First-principles data

- amorphous indium gallium zinc oxide with an atomic ratio of In:Ga:Zn = 2:3:1, metal with a share of the trapped electrons at interstitial H (charge -1; with two electrons trapped on metals): HSE06 ΔSCF on r2SCAN geometries (remark: not checked against measurements; a learned potential made the glass; most sites may ionize in a larger cell; some sites include a lasting rearrangement of the glass; most sites are probably less stable than at charge +1) scatter (1σ) of the core-level In 3d binding-energy shift (over 7 sites where that is In) 0.33 eV
- amorphous InGaZnO4, nearest metal to an H on metal at an O vacancy holding one H (charge +1): LAK ΔSCF on r2SCAN geometries (remark: not checked against measurements; a learned potential made the glass; some sites aren't minima in HSE06; some sites include a lasting rearrangement of the glass) scatter (1σ) of the core-level In 3d binding-energy shift (over 9 sites where that is In) 0.24 eV, scatter (1σ) of the core-level Zn 2p binding-energy shift (over 17 sites where that is Zn) 0.35 eV
- amorphous indium gallium zinc oxide with an atomic ratio of In:Ga:Zn = 4:1:1, metal atom (of those within 4 Å) whose 1s level changes most at an O vacancy (charge +2): LAK ΔSCF on r2SCAN geometries (remark: not checked against measurements; a learned potential made the glass; most sites include a lasting rearrangement of the glass) scatter (1σ) of the core-level In 3d binding-energy shift (over 13 sites where that is In) 0.41 eV
- amorphous indium gallium zinc oxide with an atomic ratio of In:Ga:Zn = 3:1:1, metal with a share of the trapped electrons at interstitial H (charge -1; with two electrons trapped on metals): r2SCAN ΔSCF (remark: not checked against measurements; a learned potential made the glass; most sites may ionize in a larger cell; most sites include a lasting rearrangement of the glass; most sites are probably less stable than at charge +1) scatter (1σ) of the core-level In 3d binding-energy shift (over 17 sites where that is In) 0.25 eV